First-principles data

At the r2SCAN level, Mg18Ni8ZnGaSb8Te12 [Pm, No. 6] shows a cell volume per atom of 22.3 Å³/atom.

According to r²SCAN+rVV10, ZnSbO3F [Pca2_1, No. 29] has a cell volume per atom of 11.2 Å³/atom.

According to r2SCAN, Sc5Zr11HgB30Bi [P3m1, No. 156] has a cell volume per atom of 11.1 Å³/atom.

According to r2SCAN, Sc4In2O [I4/mmm, No. 139] has a cell volume per atom of 20.5 Å³/atom.